DFT results

Compound  Case  Method  Remark  Forward barrier from the adsorbed state [eV]  E(TS) − E(separated reactants) [eV]  Activation energy of the reverse reaction [eV]
hydroxylated α-cristobalite SiO2(101) (4.9 OH/nm², single silanols)  etch step (*O)3SiF + HBr(g) → (*O)2SiBrF + *OH (HBr breaking the Si-O back bond), lateral cell size: 1.63 nm²  r2SCAN+rVV10  this method missed its lab check on barriers  1.35  1.05  0.21